Calculated properties

Within HSE06 on r²SCAN+rVV10 geometries, AbC AcB-stacked antiparallel bilayer SnSe2 (biaxial strain ε = -4%, site order: bottom to top, uppercase = anion) (remark: not checked against measurements) is found to have a site-averaged interlayer electrostatic potential difference φ_upper − φ_lower of 7.4 mV.

An Al atom (bonded to 3 Cl, and to O of the surface) of intact adsorbed AlCl3 on (101) surface of α-cristobalite SiO2 with a single-silanol density of 4.9 nm⁻² (at a coverage of 0.61/nm²) was studied in r²SCAN on r²SCAN+rVV10 geometries, where its Bader charge on Al in the ground state equals 2.41 e, its final-state Bader charge of Al, including the core-hole charge equals 2.65 e and its ΔN_Bader of the adsorbate (core-hole state minus ground state, overestimates charge transfer) equals 0.13.

A defect pair of zinc on the gallium site and hafnium substituting for indium in indium gallium zinc oxide (space group P2/m) (ordered-cation model, ground-state structure for each q) was studied in HSE06 (remark: the supercell may bias an open shell's anisotropy; not checked against measurements), where its ε(+1/0) − E_VBM at ΔV/V = -1.5% (hydrostatic) equals 0.399 eV, its ε(+1/0) − E_VBM at ΔV/V = +1.5% (hydrostatic) equals 0.466 eV, its defect level E(+1/0) − Ev, (001) biaxial strain of -2% equals 0.489 eV, its defect level E(+1/0) − Ev, (001) biaxial strain of +2% equals 0.341 eV, its (+1/0) charge transition level above the VBM at -1% strain under uniaxial stress along [100] equals 0.431 eV and its (+1/0) charge transition level above the VBM at +1% strain under uniaxial stress along [100] equals 0.439 eV.

oxygen vacancy near the GeO2/Ge(001) interface (d = 4.9 Å from interface 2 into a-GeO2, local coordination 2 × Ge) was studied in TASK (remark: one site in one model; the same calculation in HSE06 missed its lab check), where its energy of the 0/-2 charge transition level above the valence-band maximum of germanium equals 0.56 eV.

Within PBEsol ΔSCF on HSE06 geometries, an O atom (bonded to 2 Si at 1.60 to 1.68 Å with an angle of 153°; 2.5 Å from the defect's centre; 0.3 Å into the amorphous SiO2 from the interface) at a regular Si-Si bond with added H (charge -1; 1.2 Å into the Si from the interface) in a stack of nitrided SiO2 film on the Si(001) substrate (remark: atoms' shifts narrowly missed their lab check; one small model of the interface; atoms move off their sites) is found to have an O 1s chemical shift relative to the same atom in the absence of the defect of -0.62 eV, an O 1s core-level shift in the initial-state approximation, with respect to the same atom in the absence of the defect of -0.60 eV and a final-state contribution to the O 1s core-level shift relative to the same atom without the defect of -0.02 eV.

As2Sc3 (space group Pnma) (after r2SCAN structural relaxation, unit cell with b < a < c) was studied in PBEsol + Boltzmann transport with a constant mean free path (remark: not checked against measurements), where its transverse ordinary magnetoresistance Δρ/ρ0 (three-axis mean, B × mean free path = 100 T·nm) equals 1.7 %, its transverse ordinary magnetoresistance Δρ/ρ0 (three-axis mean, B × mean free path = 1000 T·nm) equals 50 %, its longitudinal orbital MR (three-axis average, field × mean free path = 100 T nm) equals 0.60 % and its longitudinal orbital MR (three-axis average, field × mean free path = 1000 T nm) equals 16 %.

Within optB88-vdW//rev-vdW-DF2, CCHCHC(O)CHC on Rh(111) (remark: the same calculation in rev-vdW-DF2 missed its lab check) is found to have a formation energy w.r.t. CH4(g) + H2O(g) + H2(g) of 6.86 eV.

An In atom (bonded to 6 O; to 5 O without the defect; 3.65 Å from the defect) at an O vacancy holding one H (charge -1; as H on metal; the missing O was bonded to 3 In; nearest metals In at 1.8 Å, In at 1.9 Å, In at 2.2 Å, In at 3.5 Å and In at 3.5 Å) in amorphous In2O3 was studied in r2SCAN (remark: such values missed their lab check, which had only other elements; a learned potential made the glass; it may ionize in a larger cell; metals trap two of the electrons, and in HSE06 such forms are almost never as stable as charge +1), where its ¹¹⁵In C_Q equals -158 MHz and its asymmetry parameter of the nuclear quadrupole interaction equals 0.70.

Within PBEsol on r²SCAN geometries, tungsten substituting for aluminum in scandium trialuminide (space group Pm-3m) (chemical-potential range limited by precipitation of the pure elements or by vacancies forming spontaneously, without other compounds as competing phases) (remark: not checked against measurements) is found to have a heat of solution of bulk tungsten at the Al-rich limit of 1.36 eV and a heat of solution of bulk tungsten at the Sc-rich limit of 0.73 eV.

Within LAK on r²SCAN geometries, a Zn atom (with a share of the trapped electrons; neighbours O at 1.97 and 2.02 Å; nearest metal In at 2.72 Å; 1.66 Å from the defect) at an O vacancy (charge 0; the missing O was bonded to 1 In, 1 Ga and 1 Zn; nearest metals Zn at 1.7 Å, In at 2.0 Å, Ga at 2.6 Å, Zn at 3.2 Å and Ga at 3.6 Å) in a-In–Ga–Zn–O with cation ratio In:Ga:Zn = 1:3:2 (remark: such values missed their lab check; a learned potential made the glass) is found to have a ⁶⁷Zn quadrupole coupling constant (C_Q) of 37.2 MHz and an asymmetry parameter of the nuclear quadrupole interaction of 0.38.

A C atom (bonded to O and W; one of 5 alike) of intact adsorbed W(CO)6 on O-covered Mo(110) (0.50 ML, threefold sites, 2×1) (at a coverage of 0.89/nm²) was studied in r²SCAN on r²SCAN+rVV10 geometries (remark: at best metastable, as a reacted form is lower), where its Bader charge on C in the ground state equals 0.86 e and its spread of initial-state C 1s binding-energy shifts over like sites (maximum minus minimum) equals 0.41 eV.

α-MoO3(010) (initially bare) after replacement of 5.4 O/nm² with 2 F per O (periodic surface cell, 1.29 nm² in area) was studied in RPBE//r²SCAN+rVV10 (remark: a rebuilt layer, which a real surface needn't reach; the slab may be too thin), where its shift of the vacuum level from the unmodified surface, relative to the potential deep in the slab equals 0.05 eV.

the gas-phase dissociative electron attachment e⁻ + PCl2(OEt) → PCl(OEt)⁻ + Cl was studied in CCSD(T)//ωB97X-D3(BJ) (remark: not checked against measurements), where its thermodynamic threshold (T = 0 K) equals 2.42 eV.

A hydroxyl's O at interstitial H (charge -1; with two electrons trapped on metals) in amorphous In-Ga-Zn oxide (In:Ga:Zn = 2:1:3) was studied in r²SCAN ΔSCF (remark: a learned potential made the glass; without the cell's charged background, about 0.2 eV higher per unit of positive charge; most sites may ionize in a larger cell; most sites include a lasting rearrangement of the glass; most sites are probably less stable than at charge +1), where its mean O 1s core-level binding-energy shift over 8 sites (relative to the O mean in the defect-free film) equals 0.82 eV, its ΔBE(O 1s) relative to the O mean in the defect-free film (min of 8 sites) equals -0.05 eV and its O 1s BE shift vs. the defect-free film's O mean (highest of 8 sites) equals 1.37 eV.

Within r²SCAN+rVV10, a wurtzite Al0.67Sc0.33N(0001) capacitor with W-terminated WN(0001) electrodes under short-circuit boundary conditions (8 cation planes thick, ordered alloy with zigzag chains of the rarer cation, NiAs-type WN strained to fit the film, abrupt single-domain model, at the interface that the polarization points away from) (remark: not checked against measurements) is found to have a surface density of contacts between the film's N and the electrode's W of 25.3 per nm², a d_min(N_film–W_electrode) of 2.26 Å, a ⟨d⟩ of N(film)–W(electrode) contacts of 2.33 Å, a surface density of contacts between the film's Al and the electrode's W of 14.5 per nm², a d_min(Al_film–W_electrode) of 2.64 Å and a ⟨d⟩ of Al(film)–W(electrode) contacts of 2.86 Å.

The initial uptake of Mo(CO)6 after the inhibitor iodoethane (100 Pa; a layer with a one-molecule gap in each cell wherever it stays) on adsorbate-free W(110) against non-crystalline Si3N4 with 4.3 NH2 and 4.3 NH per square nanometre (P_prec = 10 Pa) was studied in transition-state theory on optB88-vdW//r²SCAN+rVV10 (no better than guessing on published processes) (remark: r2SCAN+rVV10 missed its lab check on sticking probabilities; first steps on ideal surfaces, not a film's selectivity; one patch of a glass that a learned potential made; the slab has a lower form; this approach missed its lab check on selectivity; uptake on W(110) may be too high), where its orders of magnitude by which uptake on W(110) is faster than on Si3N4 at 150 °C equals 10.4, its orders of magnitude by which uptake on W(110) is faster than on Si3N4 at 250 °C equals 9.2 and its orders of magnitude by which uptake on W(110) is faster than on Si3N4 at 350 °C equals 8.4.

Within r²SCAN+rVV10, hydroxylated m-HfO2(001) [7.6 bridging OH nm⁻², 7.6 OH nm⁻² → Br] (periodic surface cell, 1.05 nm² in area) (remark: from a provisional projection) is found to have an ICOHP(Br-Hf), mean for added Br bonded to 2 Hf of -3.01 eV and a mean Br-Hf bond order (ICOBI) for added Br bonded to 2 Hf of 0.52.

polar orthorhombic HfO2 (space group 29) with cation-site Al at 12.5% and compensating O vacancies on 3.12% of the O sublattice ((001) layer strained biaxially by +2%, random alloy modelled by a single Hf28Al4O62 SQS, no domain walls, long axis as 1 and polarization direction as 3, fluorite taken as the nonpolar reference) was studied in r²SCAN+rVV10 (remark: not checked against measurements; a more distorted form of the stress-free polar phase is lower), where its effective thin-film piezoelectric coefficient d33,f (substrate-clamped, along the surface normal) equals -9.47 pm/V.

Within DD-r²SCAN + one-dimensional multiphonon theory with HSE06 coupling, a vacancy in elemental silicon (overall spin moment 1 μB when the defect charge is -1, 0 μB when it is -2) (remark: the spin is unsure; a lower electronic state was found; one vibration describes it poorly; such values missed their lab check badly, and real capture can be far faster) is found to have a direct MPE electron capture cross section at room temperature (initial charge -1) of 6.8e-18 cm².

Within r²SCAN+rVV10//rev-vdW-DF2, the reaction Ru(EtCp)(dmpd)* → Ru(dmpd)* + (EtCp)* on Ru(0001) precovered with 0.6 (EtCp) per nm² (1.59 nm² cell, dmpd: 2,4-dimethylpentadienyl) (remark: the same calculation in rev-vdW-DF2 missed its lab check on clean surfaces' barriers; DFT didn't follow the whole path; the saddle is mainly another motion than the bond's breaking; the clean surface's value is doubtful) is found to have a ΔEa,app (covered − clean), with gas-phase reference states of 0.48 eV.

Within r²SCAN-D4//PBE0-D3(BJ), the gas-phase reaction BMe2(vinyl) → BHMe2 + C2H2 (remark: not checked against measurements) is found to have an enthalpy of activation at 298 K (one step) of 217.6 kJ/mol.

Within HSE06, interstitial C near the interface of SiO2 on the polar faces of 4H-SiC (0.9 Å into the amorphous SiO2 from interface 1, the Si face, (0001), of 4H-SiC against SiO2, bonded to 1 C + 1 O + 1 Si at charge +2, bonded to 1 C + 2 Si at charge -2) (remark: one site in one model; the defect moves or rebonds away from this site; this method missed its lab check) is found to have an E(+1/0) − EV, with EV of amorphous SiO2 of 3.83 eV, a (+1/0) charge transition level below the CBM of amorphous SiO2 of 3.64 eV, a Fermi level above the 4H-SiC VBM at which charge states 0 and -1 have equal formation energy of 2.33 eV, a depth of the 0/-1 charge transition level below the conduction band edge of 4H-SiC of 0.80 eV, an E(0/-1) − EV, with EV of amorphous SiO2 of 4.55 eV and a (0/-1) charge transition level below the CBM of amorphous SiO2 of 2.92 eV.

Laves phase Cu3Mg2Si was studied in r2SCAN (remark: not checked against measurements), where its Fermi surface area (both spin channels included) equals 20.9 Å⁻², its average Fermi velocity equals 8.82 ×10⁵ m/s and its density of states at the Fermi level equals 0.211 states/(eV atom).

Within LAK on r²SCAN geometries, a Ga atom (bonded to 4 O; 3.66 Å from the defect) at interstitial H (charge +1; as a hydroxyl; nearest metals Ga at 2.4 Å, Ga at 2.7 Å, In at 2.8 Å, Ga at 3.1 Å and Ga at 3.4 Å) in a-In–Ga–Zn–O with cation ratio In:Ga:Zn = 3:2:1 (remark: such values missed their lab check; a learned potential made the glass) is found to have a gallium-71 quadrupolar coupling C_Q of 10.2 MHz.

Within transition-state theory on optB88-vdW//r²SCAN+rVV10 (no better than guessing on published processes), the initial uptake of (1,3-cyclohexadiene)(p-cymene)ruthenium after the inhibitor acetic acid (100 Pa; a full layer wherever it stays) on bare Ru(0001) versus amorphous SiO2 with 4.1 OH per nm² (precursor at 10 Pa) (remark: r2SCAN+rVV10 missed its lab check on sticking probabilities; first steps on ideal surfaces, not a film's selectivity; one patch of a glass that a learned potential made; the limits are for a further step that takes 1 s or no time; the slab has a lower form; this approach missed its lab check on selectivity; uptake on Ru(0001) is rough; uptake on SiO2 may be too low) is found to have a lower bound on log10 of the ratio of uptake rates, Ru(0001) to SiO2, at 150 °C of -19.4 and a maximum log10 ratio of uptake rates, Ru(0001) over SiO2, at 150 °C (upper bound) of -6.5.

Pt(MeCp)Me3 adsorbed on TiN(111), with a full layer of O in the places of the next N (molecularly adsorbed at 1.08 per nm²) was studied in vdW-DF2 (remark: not checked against measurements; an idealized termination; a bond of the surface opens), where its electronic adsorption energy ΔE_ads, exothermic negative equals -0.94 eV.

Within LAK on r²SCAN geometries, an O atom (bonded to 2 In, 1 Ga and 1 Zn; 3.85 Å from the defect) at interstitial H (charge -1; as a hydroxyl; nearest metals Ga at 2.4 Å, In at 2.5 Å, Ga at 2.8 Å, Ga at 2.9 Å and In at 3.0 Å) in a-In–Ga–Zn–O with cation ratio In:Ga:Zn = 1:2:1 (remark: such values missed their lab check; a learned potential made the glass; it may ionize in a larger cell; metals trap two of the electrons, and in HSE06 such forms are almost never as stable as charge +1; includes a lasting rearrangement of the glass) is found to have a C_Q(¹⁷O) of -1.91 MHz.

the gas-phase reaction Sb(iPr)Cl2 → SbCl2 + iPr was studied in ωB97M(2)//PBE0-D3(BJ), where its bond-breaking enthalpy at 298 K equals 234.9 kJ/mol.

The reaction Mg* + NbCl5(g) → [1 Nb in Mg's place, with 3 Cl adsorbed]* + MgCl2(g) at a top Mg atom (originally bonded to 5 O) on clean MgO(100) slab (periodic surface cell, 1.41 nm² in area) was studied in r²SCAN+rVV10 (remark: not checked against measurements), where its calculated reaction energy of the conversion reaction equals -1.42 eV.

polar orthorhombic ZrO2 (space group 29) with cation-site Mg at 3.12% and compensating O vacancies on 1.56% of the O sublattice ((001) film, +3% biaxial strain, Zr31MgO63 SQS cell, homogeneous polarization switching with polar and spacer layers interchanged) was studied in LDA (remark: not checked against measurements), where its energy of the polarization-reversed state with respect to the starting state, for a fixed dopant arrangement equals 11.8 meV per formula unit and its spontaneous polarization Ps (half the switched charge along c) equals 42.3 μC/cm2.

Within harmonic transition-state theory on RPBE//rev-vdW-DF2, the elementary step *Al(CH3CH(CH2)CH3)3Cl → *Al(CH3CH(CH2)CH3)3 + *Cl over the Al-terminated RuAl (100) facet is found to have a 200 °C forward rate constant, log10(k/s⁻¹) of 5.2, a 300 °C forward rate constant, log10(k/s⁻¹) of 6.6, a 400 °C forward rate constant, log10(k/s⁻¹) of 7.6 and a log10 of the site-normalized backward rate constant in s⁻¹ at unit coverages, 300 °C of 9.4.

Reacted SiH2 (inserted into a surface Ge-Si bond) on Si0.5Ge0.5(100)-(2×1), with one H on each dimer atom (coverage 0.82 per nm²) was studied in r²SCAN on r²SCAN+rVV10 geometries (remark: one random arrangement of the alloy; other products may be lower), where its ΔE_vac (adsorbate-covered minus adsorbate-free surface) equals -0.01 eV.